H7LaMg2 in P41212 was studied in HSE06, where its calculated min. direct gap equals 3.75 eV.